With HSE06-D3(BJ)//r2SCAN+rVV10, we obtain for the etch step (*O)Si(OH)3 + H2O(g) + H2O(g) → *OH + H2O(g) + Si(OH)4(g) (H2O breaking the last Si-O back bond, with a second H2O as the proton's relay; once the site has reacted with 2 H2O) on α-quartz SiO$_{2}$(10$\bar{1}$0) with a vicinal silanol density of 7.6 nm⁻² (1.31 nm² cell) (remark: other bonds change too) a calculated thin-slab band gap including surface states after the reaction step and removal of any gaseous product of 7.44 eV, a highest occupied eigenvalue of the reacted slab, referenced to the vacuum level, with no gas-phase products present of -9.07 eV and a lowest unoccupied energy level of the slab relative to vacuum after the reaction step and removal of any gaseous product of -1.63 eV. Calculations on the etch step (*Ge)(*Si)SiCl2 + Cl2(g) → (*Ge)SiCl3 + *SiCl (Cl2 breaking the Si-Si back bond; once the site has reacted with 1 Cl2; Ge in place of one of the site's Si neighbours) on Si(100)-2×1 with the dangling bond of every dimer atom saturated by one Cl (1.18 nm² cell) with HSE06-D3(BJ)//r2SCAN+rVV10 (remark: includes the strain of a crowded layer; its k-points omit Γ, so the gap may be too wide) yield a calculated E$_{gap}$ (thin slab, incl. surface states, before reaction) of 1.93 eV, a slab valence band maximum (VBM) including surface states, relative to vacuum, before reaction of -6.38 eV, a lowest unoccupied level of the slab relative to the vacuum level before reaction of -4.45 eV, a calculated thin-slab band gap including surface states after the reaction step and removal of any gaseous product of 2.09 eV, a highest occupied eigenvalue of the reacted slab, referenced to the vacuum level, with no gas-phase products present of -6.50 eV and a lowest unoccupied energy level of the slab relative to vacuum after the reaction step and removal of any gaseous product of -4.41 eV.